Computed values

r2SCAN+U gives Sr2ScV2O9 (Pm) a mass density of 3.90 g/cm^3.
r²SCAN gives LuYO$_2$(O$_2$) (Cm, monoclinic) a mass density of 7.26 g/cm^3, a ΔE vs. competing phases of 17 meV/atom and a cohesive energy per atom of 6.51 eV atom⁻¹.
r2SCAN+U predicts that Li3Mg2FeO6 (C2/m) has a mass density of 3.50 g/cm^3 and a ΔE vs. competing phases of -3 meV/atom.
r2SCAN+D4 gives SiTeS (Pnnn, orthorhombic) a mass density of 3.44 g/cm^3 and a ΔE vs. competing phases of 32 meV/atom.
optB86b-vdW predicts that BSCl (Pnma, orthorhombic) has a mass density of 2.54 g/cm^3 and a ΔE vs. competing phases of -19 meV/atom.
r2SCAN+rVV10 predicts that MgBe$_{12}$C$_5$N$_2$ (P$\bar{3}$m1, trigonal) has a mass density of 2.64 g/cm^3, a ΔE vs. competing phases of 8 meV/atom and a cohesive energy per atom of 5.36 eV atom⁻¹.
r²SCAN predicts that TiRuGe (Pnma) has a mass density of 8.10 g/cm^3, a ΔE vs. competing phases of 91 meV/atom, a cohesive energy per atom of 5.59 eV atom⁻¹ and a DOS at E$_F$ of 0.22 per eV per atom.
r²SCAN gives Mn$_2$ZnC (P6$_3$/mmc, hexagonal) a mass density of 6.80 g/cm^3, a ΔE vs. competing phases of 20 meV/atom, a cohesive energy per atom of 3.97 eV atom⁻¹ and a DOS at E$_F$ of 0.35 per eV per atom.
r²SCAN gives HfNbSi2SbS (P4/nmm) a mass density of 7.62 g/cm^3, a ΔE vs. competing phases of 23 meV/atom, a cohesive energy per atom of 5.44 eV atom⁻¹ and a DOS at E$_F$ of 0.15 per eV per atom.
r²SCAN predicts that Li$_6$ZnO$_4$ (Cmcm, orthorhombic) has a mass density of 2.86 g/cm^3, a ΔE vs. competing phases of 53 meV/atom and a cohesive energy per atom of 3.91 eV atom⁻¹.
r2SCAN+rVV10 predicts that Ag$_{15}$In$_8$Ga$_8$MoTe$_{16}$Se$_{16}$ (P2, monoclinic) has a mass density of 5.84 g/cm^3, a ΔE vs. competing phases of 79 meV/atom, a cohesive energy per atom of 3.20 eV atom⁻¹ and a DOS at E$_F$ of 0.00 per eV per atom.
r²SCAN gives rhombohedral BiFeO3 (R3c) a mass density of 8.34 g/cm^3, a ΔE vs. competing phases of 8 meV/atom and a cohesive energy per atom of 4.57 eV atom⁻¹. When BiFeO3 (R3c) is measured, the density is 8.31 g/cm³ (polycrystal, pycnometer).